Crystal	Space group	Theory	Result
Fe5CrV6	Immm	r2SCAN meta-GGA	site-projected magnetic moment of Cr 1.94 Bohr magnetons
Ba2MgRh	R3m	r²SCAN+rVV10	site-projected magnetic moment of Rh 0.06 Bohr magnetons
BiCuEu	P63/mmc	r²SCAN+rVV10	site-projected magnetic moment of Eu 6.89 Bohr magnetons; site-projected magnetic moment of Bi -0.04 Bohr magnetons
TiIn2TlI6	P1	r²SCAN+U+rVV10	site-projected magnetic moment of Ti 0.97 Bohr magnetons